Computed values

Sb4As2S3Se6 [P-1] | r²SCAN+D3(BJ) | density 5.300 g/cm³ | mean distance to the nearest neighbour 2.605 Å | lattice constant a 6.763 Å | lattice constant b 6.767 Å | lattice constant c 9.790 Å | mean distance from Sb to its 6 nearest neighbours 2.817 Å
HfZr3Ti2S4Se8 [P1] | r²SCAN+D3(BJ) | density 5.157 g/cm³ | mean distance to the nearest neighbour 2.554 Å | lattice constant a 7.056 Å | lattice constant b 7.057 Å | lattice constant c 9.702 Å | mean distance from Hf to its 6 nearest neighbours 2.595 Å
Pt2Pd8MgInGe2 [I4/mmm, no. 139] | r2SCAN meta-GGA | density 11.31 g/cm³ | mean distance to the nearest neighbour 2.588 Å | lattice constant a 5.657 Å | lattice constant c 14.00 Å | mean distance from In to its 12 nearest neighbours 2.838 Å | mean distance from Mg to its 12 nearest neighbours 2.832 Å
In3GaAl2As2P4 [Cm] | HSE06 hybrid DFT | density 4.331 g/cm³ | mean distance to the nearest neighbour 2.425 Å | lattice constant a 13.46 Å | lattice constant b 4.064 Å | lattice constant c 11.51 Å | β of the conventional cell 115.4 °